Simulation summary

When monolayer Al2SSe2 in the α-In2Se3 structure with atomic sequence Se–Al–S–Al–Se from bottom to top (relaxed from a polar starting structure with the fourfold-coordinated metal at the bottom and the sixfold-coordinated one on top) is calculated with HSE06 on r²SCAN+rVV10 geometries (remark: not checked against measurements), the vertical 2D polarization (up is positive) is -18.58 pC/m and the voltage of the top-side vacuum with respect to the bottom-side vacuum is -2.098 V.